{"formula": "Cu2O(100) representing native copper oxide (bridging OH density 5.6 nm⁻²) versus a-SiO2 (OH density 4.1 nm⁻²)", "case": "initial uptake of RuO4 with no inhibitor, p_precursor = 10 Pa", "xc": "transition-state theory on r2SCAN+rVV10 (no better than guessing on published processes)", "remark": "this method missed its lab check on sticking probabilities; first steps on ideal surfaces, not a film's selectivity; one patch of a glass that a learned potential made; the limits are for a further step that takes 1 s or no time; the slab has a lower form; this approach missed its lab check on selectivity; uptake on oxidised Cu may be too high", "lower bound on log10 of the oxidized Cu:SiO2 uptake-rate ratio at 150 °C": 11.3, "lower bound on log10 of the oxidized Cu:SiO2 uptake-rate ratio at 250 °C": 10.0, "lower bound on log10 of the oxidized Cu:SiO2 uptake-rate ratio at 350 °C": 9.1, "upper limit of lg(R_Cu,ox/R_SiO2) at T = 150 °C": 23.4, "upper limit of lg(R_Cu,ox/R_SiO2) at T = 250 °C": 22.0, "upper limit of lg(R_Cu,ox/R_SiO2) at T = 350 °C": 21.1}